DFT results

CrCo5, (100)-oriented film, film thickness ~7 Å, {110}-oriented with respect to the parent cubic axes by DFT-LDA (remark: doubtful) => magnetic moment per atom 0.84 μB per atom